Simulation summary

An O atom (bonded to 1 In, 1 Ga and 1 Zn; 2.73 Å from the defect) at an O vacancy with one H 2.2 Å away (charge -1; as H on metal; the missing O was bonded to 2 Ga and 1 Zn; the metals nearest to the vacant site are Ga at 1.6 Å, Zn at 1.7 Å, Ga at 2.7 Å, Zn at 3.1 Å and Zn at 3.2 Å) in amorphous In-Ga-Zn oxide (In:Ga:Zn = 1:1:2) was studied in r²SCAN (remark: such values missed their lab check; a learned potential made the glass; metals trap two of the electrons, and in HSE06 such forms are almost never as stable as charge +1; includes a lasting rearrangement of the glass), where its ¹⁷O quadrupolar coupling constant C_Q equals 5.56 MHz and its EFG asymmetry parameter η equals 0.61.
An O atom (bonded to 2 Ga and 1 Zn at 1.83 to 2.01 Å) in amorphous ternary oxide containing gallium and zinc in a mole ratio of 5 to 1 (melt-quench model no. 3, without defects) was studied in r²SCAN with semicore states (remark: such values missed their lab check; a learned potential made the glass), where its ¹⁷O quadrupolar coupling constant C_Q equals 4.51 MHz.
An O atom (bonded to 2 In and 2 Ga; 3.93 Å from the defect) at interstitial H (charge -1; as a hydroxyl; nearest metals Zn at 2.4 Å, Zn at 2.5 Å, In at 2.7 Å, In at 2.9 Å and In at 3.0 Å) in amorphous In-Ga-Zn oxide (In:Ga:Zn = 2:1:2) was studied in HSE06 on r²SCAN geometries (remark: such values missed their lab check; a learned potential made the glass; it may ionize in a larger cell; metals trap two of the electrons, and in HSE06 such forms are almost never as stable as charge +1; includes a lasting rearrangement of the glass), where its ¹⁷O quadrupolar coupling constant C_Q equals -3.78 MHz.
An O atom (bonded to 2 Ga and 1 Zn at 1.81 to 2.00 Å) in amorphous ternary oxide containing gallium and zinc in a mole ratio of 1 to 1 (melt-quench model no. 4, without defects) was studied in LAK on r²SCAN geometries (remark: such values missed their lab check; a learned potential made the glass), where its ¹⁷O quadrupolar coupling constant C_Q equals 4.84 MHz.
An O atom (bonded to 3 Ga at 1.82 to 1.89 Å) in amorphous Ga₂O₃ (a-Ga₂O₃) (melt-quench model no. 7, without defects) was studied in r²SCAN with semicore states (remark: such values missed their lab check; a learned potential made the glass), where its ¹⁷O quadrupolar coupling constant C_Q equals 5.49 MHz.
Within HSE06 on r²SCAN geometries, an O atom (bonded to 3 In and 1 Zn; 2.54 Å from the defect) at an O vacancy holding one H (charge -1; as H on metal; the missing O was bonded to 1 In, 1 Ga and 2 Zn; nearest metals Ga at 1.7 Å, Zn at 1.9 Å, In at 2.1 Å, Zn at 2.2 Å and Zn at 3.4 Å) in amorphous InGaZnO4 (cooled at 270 K/ps) (remark: such values missed their lab check; a learned potential made the glass; metals trap two of the electrons, and in HSE06 such forms are almost never as stable as charge +1) is found to have a ¹⁷O quadrupolar coupling constant C_Q of -2.59 MHz.
Within LAK on r²SCAN geometries, an O atom (bonded to 1 In and 2 Ga at 1.89 to 2.17 Å) in amorphous ternary oxide containing indium and gallium in a mole ratio of 1 to 5 (melt-quench model no. 4, without defects) (remark: such values missed their lab check; a learned potential made the glass) is found to have a ¹⁷O quadrupolar coupling constant C_Q of 3.54 MHz.
Within HSE06 on r²SCAN geometries, an O atom (bonded to 1 In and 2 Ga; 3.99 Å from the defect) at interstitial H (charge -1; as a hydroxyl; nearest metals Ga at 2.5 Å, In at 2.7 Å, Ga at 3.1 Å, In at 3.2 Å and Ga at 3.2 Å) in amorphous In-Ga oxide (In:Ga = 1:2) (remark: such values missed their lab check; a learned potential made the glass; the structure isn't a minimum in HSE06; metals trap two of the electrons, and in HSE06 such forms are almost never as stable as charge +1; includes a lasting rearrangement of the glass) is found to have a ¹⁷O quadrupolar coupling constant C_Q of 6.06 MHz.
An O atom (bonded to 2 Ga and 2 Zn; 3.94 Å from the defect) at interstitial H (charge +1; as a hydroxyl; nearest metals Ga at 2.3 Å, Zn at 2.4 Å, Ga at 2.4 Å, Ga at 2.6 Å and Zn at 2.7 Å) in amorphous ternary oxide containing gallium and zinc in a mole ratio of 1 to 2 was studied in r²SCAN (remark: such values missed their lab check; a learned potential made the glass), where its ¹⁷O quadrupolar coupling constant C_Q equals -2.52 MHz and its EFG asymmetry parameter η equals 0.87.
Within r²SCAN with semicore states, an O atom (bonded to 2 Ga and 1 Zn at 1.81 to 2.09 Å) in amorphous ternary oxide containing gallium and zinc in a mole ratio of 2 to 1 (melt-quench model no. 3, without defects) (remark: such values missed their lab check; a learned potential made the glass) is found to have a ¹⁷O quadrupolar coupling constant C_Q of 5.86 MHz.
An O atom (bonded to 1 In and 2 Ga; 2.67 Å from the defect) at interstitial H (charge -1; as a hydroxyl; nearest metals In at 2.4 Å, In at 2.5 Å, In at 2.5 Å, In at 2.6 Å and Ga at 3.0 Å) in amorphous ternary oxide containing indium and gallium in a mole ratio of 2 to 1 was studied in HSE06 on r²SCAN geometries (remark: such values missed their lab check; a learned potential made the glass; metals trap two of the electrons, and in HSE06 such forms are almost never as stable as charge +1; includes a lasting rearrangement of the glass), where its ¹⁷O quadrupolar coupling constant C_Q equals 6.07 MHz.
Within LAK on r²SCAN geometries, an O atom (bonded to 1 In and 2 Ga; 2.65 Å from the defect) at interstitial H (charge -1; as a hydroxyl; nearest metals In at 2.6 Å, Ga at 2.6 Å, In at 2.7 Å, Ga at 2.8 Å and In at 2.8 Å) in amorphous In-Ga-Zn-O (In:Ga:Zn = 2:3:1) (remark: such values missed their lab check; a learned potential made the glass; metals trap two of the electrons, and in HSE06 such forms are almost never as stable as charge +1; includes a lasting rearrangement of the glass) is found to have a ¹⁷O quadrupolar coupling constant C_Q of 5.14 MHz.
Within r²SCAN with semicore states, an O atom (bonded to 2 In and 1 Zn at 1.97 to 2.11 Å) in amorphous In-Ga-Zn oxide (In:Ga:Zn = 3:2:1) (defect-free, quenched sample 4) (remark: such values missed their lab check; a learned potential made the glass) is found to have a ¹⁷O quadrupolar coupling constant C_Q of 4.48 MHz.
Within HSE06 on r²SCAN geometries, an O atom (bonded to 2 In, 1 Ga and 1 Zn; 3.97 Å from the defect) at an O vacancy with one H 3.9 Å away (charge -1; as H on metal; the missing O was bonded to 1 In and 2 Ga; the metals nearest to the vacant site are In at 1.4 Å, Ga at 1.7 Å, Zn at 2.2 Å, Ga at 2.8 Å and Zn at 3.6 Å) in amorphous In-Ga-Zn-O (In:Ga:Zn = 1:2:1) (remark: such values missed their lab check; a learned potential made the glass; metals trap two of the electrons, and in HSE06 such forms are almost never as stable as charge +1) is found to have a ¹⁷O quadrupolar coupling constant C_Q of -2.84 MHz.
An O atom (bonded to 4 In at 2.05 to 2.53 Å) in amorphous In-Ga-Zn-O (In:Ga:Zn = 4:1:1) (melt-quench model no. 7, without defects) was studied in r²SCAN with semicore states (remark: such values missed their lab check; a learned potential made the glass), where its ¹⁷O quadrupolar coupling constant C_Q equals -3.12 MHz.
An O atom (bonded to 1 In and 3 Zn; 2.59 Å from the defect) at two interstitial H from a split H2 (charge 0; as one H on metal and a hydroxyl; the metals nearest to either H are Zn at 1.6 Å, Zn at 1.7 Å, Zn at 2.5 Å, Zn at 2.5 Å and In at 2.7 Å) in amorphous ternary oxide containing indium and zinc in a mole ratio of 1 to 3 was studied in HSE06 on r²SCAN geometries (remark: such values missed their lab check; a learned potential made the glass; includes a lasting rearrangement of the glass), where its ¹⁷O quadrupolar coupling constant C_Q equals 2.47 MHz.
An O atom (bonded to 3 In and 1 Zn; 3.34 Å from the defect) at interstitial H (charge -1; as a hydroxyl; nearest metals In at 2.6 Å, In at 2.8 Å, In at 2.8 Å, In at 2.8 Å and In at 3.2 Å) in amorphous ternary oxide containing indium and zinc in a mole ratio of 2 to 1 was studied in HSE06 on r²SCAN geometries (remark: such values missed their lab check; a learned potential made the glass; it may ionize in a larger cell; metals trap two of the electrons, and in HSE06 such forms are almost never as stable as charge +1; includes a lasting rearrangement of the glass), where its ¹⁷O quadrupolar coupling constant C_Q equals -2.19 MHz.
An O atom (bonded to 4 In; 3.91 Å from the defect) at interstitial H (charge +1; as a hydroxyl; nearest metals In at 2.5 Å, In at 2.6 Å, In at 2.7 Å, In at 2.8 Å and In at 2.9 Å) in amorphous In2O3 was studied in HSE06 on r²SCAN geometries (remark: such values missed their lab check; a learned potential made the glass; the sign means little, as η is near 1), where its ¹⁷O quadrupolar coupling constant C_Q equals -1.49 MHz.
An O atom (bonded to 2 In and 1 Zn at 1.95 to 2.09 Å) in amorphous ternary oxide containing indium and zinc in a mole ratio of 1 to 1 (melt-quench model no. 7, without defects) was studied in LAK on r²SCAN geometries (remark: such values missed their lab check; a learned potential made the glass), where its ¹⁷O quadrupolar coupling constant C_Q equals 3.89 MHz.
Within LAK on r²SCAN geometries, an O atom (bonded to 4 In at 2.15 to 2.24 Å) in amorphous In-Ga-Zn oxide (In:Ga:Zn = 10:1:1) (defect-free, quenched sample 7) (remark: such values missed their lab check; a learned potential made the glass) is found to have a ¹⁷O quadrupolar coupling constant C_Q of 1.36 MHz.
Within r²SCAN, an O atom (bonded to 4 Zn; 2.86 Å from the defect) at an O vacancy holding one H (charge -1; as H on metal; the missing O was bonded to 1 In and 2 Zn; nearest metals Zn at 1.6 Å, Zn at 1.8 Å, In at 1.8 Å, Zn at 2.8 Å and In at 2.9 Å) in amorphous In-Ga-Zn-O (In:Ga:Zn = 1:1:4) (remark: such values missed their lab check; a learned potential made the glass; metals trap two of the electrons, and in HSE06 such forms are almost never as stable as charge +1) is found to have a ¹⁷O quadrupolar coupling constant C_Q of -2.96 MHz and an EFG asymmetry parameter η of 0.33.
An O atom (bonded to 2 Ga and 1 Zn; 2.46 Å from the defect) at an O vacancy holding two H (charge 0; as two H on metals; the missing O was bonded to 1 Ga and 3 Zn; nearest metals Ga at 1.6 Å, Zn at 2.1 Å, Zn at 2.2 Å, Zn at 2.7 Å and Zn at 3.4 Å) in amorphous In-Ga-Zn-O (In:Ga:Zn = 1:3:6) was studied in r²SCAN (remark: such values missed their lab check; a learned potential made the glass), where its ¹⁷O quadrupolar coupling constant C_Q equals 4.72 MHz and its EFG asymmetry parameter η equals 0.69.
Within r²SCAN, an O atom (bonded to 1 In and 2 Ga; 3.83 Å from the defect) at interstitial H (charge -1; as H on metal; nearest metals Ga at 1.6 Å, Ga at 2.1 Å, In at 3.1 Å, Ga at 3.3 Å and Ga at 3.4 Å) in amorphous In-Ga-Zn-O (In:Ga:Zn = 1:4:1) (remark: such values missed their lab check; a learned potential made the glass; usually not the lowest form at this charge; includes a lasting rearrangement of the glass) is found to have a ¹⁷O quadrupolar coupling constant C_Q of 6.19 MHz and an EFG asymmetry parameter η of 0.44.
An O atom (bonded to 2 In and 2 Zn; 2.65 Å from the defect) at interstitial H (charge -1; as a hydroxyl; nearest metals In at 2.7 Å, Zn at 2.7 Å, Ga at 2.8 Å, Zn at 2.8 Å and Zn at 3.3 Å) in amorphous In-Ga-Zn-O (In:Ga:Zn = 5:1:6) was studied in HSE06 on r²SCAN geometries (remark: such values missed their lab check; a learned potential made the glass; it may ionize in a larger cell; metals trap two of the electrons, and in HSE06 such forms are almost never as stable as charge +1), where its ¹⁷O quadrupolar coupling constant C_Q equals 6.11 MHz.